First-principles data

An ordered monolayer of the thiol C11H24OS (R-SH → RS* + H*, R = 11-hydroxyundecyl, H* on a surface anion) on clean anatase TiO<sub>2</sub>(101) surface (surface density 3.45 molecules per nm², 2 in each cell) was studied in r2SCAN+rVV10 on rev-vdW-DF2 geometries (remark: not checked against measurements; protons moved, so the layer isn't quite the equation's product), where its reaction energy per molecule (from the uncoated surface and the gas, negative if favourable) equals -1.75 eV.
An ordered monolayer of the thiol C11H25NS (R-SH → RS* + H*, R = 11-aminoundecyl, H* on a surface anion) on alpha-phase Al<sub>2</sub>O<sub>3</sub> with a clean exposed (0001) plane (surface density 2.56 molecules per nm², 1 in each cell) was studied in BEEF-vdW on rev-vdW-DF2 geometries (remark: not checked against measurements), where its reaction energy per molecule (from the uncoated surface and the gas, negative if favourable) equals -1.98 eV.